Calculations on Ti2Cr2CN3(11-20) surface [R-3m] (7.4 Å thick) with HSE yield a D(E) averaged from about 0.2 eV below to about 0.2 eV above E_F of 0.149 states/eV per atom, a spin polarization P close to the Fermi level of -35.31 % and a largest atomic spin magnetic moment of 2.339 μ_B. Calculations on S substituting for N in Ba3FeN3 [P63/m] (1 in 12) with HSE (remark: doubtful: the run may have ended in a false, metastable or unconverged electronic or spin state) yield a D(E) averaged from about 0.4 eV below to about 0.4 eV above E_F of 0.091 states/eV per atom, a spin polarization P close to the Fermi level of -10.87 % and a largest atomic spin magnetic moment of 1.838 μ_B. Calculations on a (100)-oriented film of CaAl2Se4 (~7 Å thick, indexed on the ordered crystal's axes, outermost Se replaced by Te) with PBEsol+D3(BJ) yield a CBM depth below vacuum of 3.42 eV. With GGA-PBEsol, we obtain for Sc2Zn2O5(10-10) surface [P-3m1] (5.5 Å thick) a γ_surf of 0.87 J m-2. Calculations on S substituting for O in CaB2SiO6 [R-3] (16.7% S) with evGW@r2SCAN yield a computed maximum gap around the Fermi energy of 7.155 eV and a computed E_LUMO − E_HOMO of 7.155 eV. Calculations on a neutral aluminum antisite on the palladium site in Sr2PdAl [R3m] (28-atom supercell, referenced to the pure elements) with SOGGA11 (remark: doubtful: it includes the strain energy of another functional's geometry) yield a defect formation energy of 1.09 eV. With PET-OMat-S (machine-learned potential), we obtain for a neutral Ge vacancy (next to 1 Si and 3 Sn) in SnGe3Si [P1] (30-atom cell, from the pure elements) a defect formation energy of 1.06 eV. With MS1, we obtain for calcium incorporated on the potassium sublattice in KLaO2 [P63/mmc] (substituted fraction x = 1/8) (remark: doubtful: it includes the strain energy of another functional's geometry) a substitutional energy of 0.78 eV.